Calculated properties

According to DFT (PBEsol), the (101) surface of Nb3IrPt2 (space group P4/mmm) (10.9 Å film) has a DOS within ~0.2 eV of EF of 0.900 states/eV per atom.

According to DFT (LDA), a (100)-oriented SrMnSi surface (space group P4/nmm) (slab thickness = 7.9 Å) (remark: doubtful: it includes the strain energy of another functional's geometry) has a specific surface energy of 1.11 J m-2.

According to HSE12, B_N in calcium nickel nitride (space group P4_2/mmc) (sublattice concentration 1/8) has a DOS within ~0.4 eV of EF of 0.236 states/eV per atom.

At the r²SCAN+D3(BJ) level, ordered Al0.5In1.5Se5 (space group P1) shows an electron effective mass of 0.37 m0.

According to hybrid DFT (HSE06), Zn2SnSe2S2 (space group P2) has a density of 4.623 g/cm³, a mean nearest-neighbour distance of 2.403 Å, an a-axis length of 5.442 Å, a b lattice parameter of 5.564 Å, a unit-cell parameter c of 5.596 Å and a lattice angle β of the conventional cell of 91.39 deg.

At the DD-RSH-CAM level, NaLa2FeO6 (space group R-3) (remark: doubtful) shows a theoretical largest eigenvalue gap in the neighborhood of the Fermi level of 1.766 eV.

At the DFT (PBEsol) level, a (001)-oriented elemental rubidium surface (space group I4/mmm) (slab thickness = 21.3 Å) shows a specific surface energy of 0.11 J m-2.

At the r²SCAN+rVV10 level, Pt_Al^{×} (8-fold site) in RuPtNi2Al2 (space group P4mm) (24 atoms/cell) shows a DOS within ~0.4 eV of EF of 0.829 states/eV per atom.

At the hybrid DFT (HSE06) level, Zr substituting for Mo (site 2 of 2) in alpha-NiMoO4 (space group C2/m) (1 in 4) shows a substitution energy of 0.17 eV.

According to DFT (PBEsol), Hf_Co in Heusler MnCo2Si (sublattice concentration 1/16) has a DOS within ~0.4 eV of EF of 0.492 states/eV per atom, a spin polarization near the Fermi level of 15.76 %, a net spin magnetic moment per cell of 38.2 μB and a max. atomic spin moment ms of 2.937 μB.

According to DFT (r2SCAN), V_Cu^{×} in LaNi4Cu (space group P-6m2) (36 atoms/cell) (remark: doubtful: two programs disagree under PBEsol) has a net spin magnetic moment per cell of 6.521 μB.

According to DFT (PBEsol), the (010) surface of YScFe2CGe2 (space group Cm) (5.8 Å film) has a specific surface energy of 2.28 J m-2.

At the hybrid DFT (HSE06) level, N substituting for O in LuAlB2O6 (space group R-3) (1 in 24) shows an a-axis length of 4.674 Å, a unit-cell parameter c of 15.15 Å, a d_avg (doped site to nearest atom) of 1.437 Å and a ΔV/V (per-atom volumes) of 0.644 %.

According to SevenNet-l3i5 (machine-learned potential), Sr2LaYO8 (space group Cm) has a G_VRH of 25.44 GPa, an isotropic Young's modulus in the Voigt–Reuss–Hill (VRH) scheme of 67.12 GPa, a highest zone-center phonon frequency of the computed cell of 1017 cm⁻¹, an enthalpy of mixing ΔH_mix from the C2/m end members SrLaO4 and SrYO4 of 2.520 meV atom⁻¹, a Poisson's ratio (Voigt–Reuss–Hill average) of 0.319 and a polycrystalline P-wave velocity of 4.570 km/s.

At the DFT (r2SCAN) level, Pd_Cu^{×} in PdCuSn4 (space group Fmmm) (24-atom host supercell, chemical potentials taken from the elemental phases) shows an E_form of -1.30 eV.

At the PET-MAD-S 1.6 (machine-learned potential) level, a neutral Bi vacancy (site 1 of 3) in La2RhAgBi4 (space group P-4m2) (32-atom cell, from the pure elements) (remark: doubtful: the cell's symmetry or starting geometry may have kept it from a lower structure) shows an E_form of 1.14 eV.

According to DFT (LDA), ordered Hf0.125Zr0.125Ti0.75N (space group Fmmm) (remark: doubtful: it includes the strain energy of another functional's geometry) has a heat of formation of -2.14 eV per atom.

According to RS-DDH, Rb2Pt3Se4 (space group Fmmm) has a theoretical largest eigenvalue gap in the neighborhood of the Fermi level of 2.131 eV and a theoretical HOMO-LUMO gap of 2.131 eV.

According to DFT (r2SCAN), Ag substituting for In in AuIn2 (space group Fm-3m) (1 in 16) (remark: doubtful) has a substitution energy of 0.51 eV.

At the DFT (PBEsol) level, a neutral Cd vacancy (site 4 of 4) in MgCd4Hg3S8 (space group P3m1) (48-atom cell, from the pure elements) shows an E_form of 4.00 eV.

At the DFT (PBEsol) level, Au3Ag4 (space group Immm) shows a minimum optical phonon frequency ω_min at the Γ point (imaginary modes negative) of 37.92 cm⁻¹.

According to DFT (r2SCAN), a (010)-oriented KCaBrI2 surface (space group P2_1/m) (slab thickness = 9.1 Å) has a mean nearest-neighbour distance of 2.965 Å, a slab thickness between the outermost nuclei of 8.292 Å and a minimum interatomic distance of 2.728 Å.

At the PET-OMAD-S (machine-learned potential) level, W_Mo^{×} (site 3 of 3) in W7Mo5 (space group Cmmm) (24-atom supercell, W-rich conditions) shows an E_form of -0.01 eV.

According to r²SCAN+rVV10, a (001)-oriented HfPdAu2 surface (space group Pmmn) (slab thickness = 20.0 Å) has a DOS within ~0.2 eV of EF of 0.442 states/eV per atom.

According to hybrid DFT (HSE06), ordered In1.5Al0.5NP (space group Cm) has a theoretical Eg of 0.00 eV.

At the r²SCANh level, NaHgPO4 (space group Cmcm) shows a theoretical largest eigenvalue gap in the neighborhood of the Fermi level of 3.093 eV and a theoretical HOMO-LUMO gap of 3.093 eV.

At the DFT (r2SCAN) level, Sr3YPd4 (space group Cm) shows an average nearest-neighbor distance around Y (CN = 7) of 3.080 Å and an average nearest-neighbor distance around Sr (CN = 7) of 3.173 Å.

At the hybrid DFT (HSE06) level, Mn4CrO8 (space group C2/m) (remark: not the ground state) shows a DOS within ~0.4 eV of EF of 0.006 states/eV per atom and a max. atomic spin moment ms of 4.360 μB.

At the hybrid DFT (HSE06) level, V_Ga^{×} (site 4 of 4) in Ga4Al4N7P (space group Pm) (32 atoms/cell) (remark: doubtful: the moment doesn't fit the electron count, so bands are partly filled on this k-mesh) shows a theoretical largest eigenvalue gap in the neighborhood of the Fermi level of 0.837 eV, a theoretical HOMO-LUMO gap of 0.000 eV, a net spin magnetic moment per cell of 2 μB and a max. atomic spin moment ms of 0.553 μB.

At the r²SCAN+D3(BJ)-ATM level, Zr_Mg in magnesium germanium diphosphide (space group I-42d) (sublattice concentration 1/10) shows a net spin magnetic moment per cell of 2 μB and a max. atomic spin moment ms of 0.701 μB.

According to MGGAC, V_Al^{×} (site 1 of 5) in ordered In0.125Ga0.25Al0.625As (space group Cm) (32 atoms/cell) has a theoretical largest eigenvalue gap in the neighborhood of the Fermi level of 1.725 eV and a theoretical HOMO-LUMO gap of 0.000 eV.

According to WC, a (100)-oriented In4SnTe5 surface (space group I4/mmm) (slab thickness = 8.8 Å) has a DOS within ~0.2 eV of EF of 0.472 states/eV per atom.